Rb2CuTaSe4 [Fddd] by DD-r²SCANH with spin-orbit coupling -> excess of the least direct gap over the band gap by DD-r2SCANH 0.15 eV
Na3AlAs2 [Ibam] by DD-r²SCANH with spin-orbit coupling -> excess of the least direct gap over the band gap by DD-r2SCANH 0.08 eV
CdZn4Te4S [Imm2] by DD-r²SCANH with spin-orbit coupling -> excess of the least direct gap over the band gap by DD-r2SCANH 0.00 eV
monoclinic zirconia [P2_1/c] by DD-r²SCANH with spin-orbit coupling -> excess of the least direct gap over the band gap by DD-r2SCANH 0.05 eV
Ag4Hg3Sn2Se9 [P1] by DD-r²SCANH with spin-orbit coupling -> excess of the least direct gap over the band gap by DD-r2SCANH 0.00 eV
InSiS3 [P-31m] by DD-r²SCANH with spin-orbit coupling -> excess of the least direct gap over the band gap by DD-r2SCANH 0.79 eV
Tl2TeS4 [P2_1/c] by DD-r²SCANH with spin-orbit coupling -> excess of the least direct gap over the band gap by DD-r2SCANH 0.00 eV
BaYF5 [C2/c] by DD-r²SCANH with spin-orbit coupling -> excess of the least direct gap over the band gap by DD-r2SCANH 0.00 eV
Cu2ZrSe3 [C2/m] by DD-r²SCANH with spin-orbit coupling -> excess of the least direct gap over the band gap by DD-r2SCANH 0.24 eV
BN [P63/mmc] by DD-r²SCANH -> excess of the least direct gap over the band gap by DD-r2SCANH 0.75 eV
K2TeSe2 [Cmc21] by DD-r²SCANH with spin-orbit coupling -> excess of the least direct gap over the band gap by DD-r2SCANH 0.15 eV
K8NaAg7Bi8Cl40 [C2] by DD-r²SCANH with spin-orbit coupling -> excess of the least direct gap over the band gap by DD-r2SCANH 0.00 eV
lead hafnate (PbHfO3) [I4/m] by DD-r²SCANH with spin-orbit coupling -> excess of the least direct gap over the band gap by DD-r2SCANH 0.00 eV
β-BaCu2S2 by DD-r²SCANH with spin-orbit coupling -> excess of the least direct gap over the band gap by DD-r2SCANH 0.00 eV
Sr3Hf2O7 [Ccce] by DD-r²SCANH with spin-orbit coupling -> excess of the least direct gap over the band gap by DD-r2SCANH 0.00 eV
Y3GaO6 [Cmc2_1] by DD-r²SCANH with spin-orbit coupling -> excess of the least direct gap over the band gap by DD-r2SCANH 0.12 eV
Cd4BeSe5 [I-4] by DD-r²SCANH with spin-orbit coupling -> excess of the least direct gap over the band gap by DD-r2SCANH 0.00 eV
GeC6As2H18Cl4 [P21/c] by DD-r²SCANH with spin-orbit coupling -> excess of the least direct gap over the band gap by DD-r2SCANH 0.08 eV
CaAg2S2 [P-3m1] by DD-r²SCANH with spin-orbit coupling -> excess of the least direct gap over the band gap by DD-r2SCANH 0.00 eV
BaBi2O4 [C2/m] by DD-r²SCANH with spin-orbit coupling -> excess of the least direct gap over the band gap by DD-r2SCANH 0.11 eV
CdZn3Se4 [I-42m] by DD-r²SCANH with spin-orbit coupling -> excess of the least direct gap over the band gap by DD-r2SCANH 0.00 eV
CNSOF5 [Pnma] by DD-r²SCANH -> excess of the least direct gap over the band gap by DD-r2SCANH 0.00 eV
chalcopyrite CaGeN2 by DD-r²SCANH with spin-orbit coupling -> excess of the least direct gap over the band gap by DD-r2SCANH 0.00 eV
AgAlGeSe4 [I-4] by DD-r²SCANH with spin-orbit coupling -> excess of the least direct gap over the band gap by DD-r2SCANH 0.02 eV
cadmium hafnate (CdHfO3) [R-3] by DD-r²SCANH with spin-orbit coupling -> excess of the least direct gap over the band gap by DD-r2SCANH 0.14 eV
NaInSnSe4 [I-4] by DD-r²SCANH with spin-orbit coupling -> excess of the least direct gap over the band gap by DD-r2SCANH 0.00 eV
ordered Ga0.75Al0.25P [I-42m] by DD-r²SCANH with spin-orbit coupling -> excess of the least direct gap over the band gap by DD-r2SCANH 0.04 eV
La2Zn2O5 [Pnma] by DD-r²SCANH with spin-orbit coupling -> excess of the least direct gap over the band gap by DD-r2SCANH 0.00 eV
Na2GeSe3 [P2_1/c] by DD-r²SCANH with spin-orbit coupling -> excess of the least direct gap over the band gap by DD-r2SCANH 0.00 eV
chalcopyrite silver gallium selenide by DD-r²SCANH with spin-orbit coupling -> excess of the least direct gap over the band gap by DD-r2SCANH 0.00 eV
wurtsalt ZnZrN2 by DD-r²SCANH with spin-orbit coupling -> excess of the least direct gap over the band gap by DD-r2SCANH 0.71 eV
Ba2GeAs2 [P21/c] by DD-r²SCANH with spin-orbit coupling -> excess of the least direct gap over the band gap by DD-r2SCANH 0.24 eV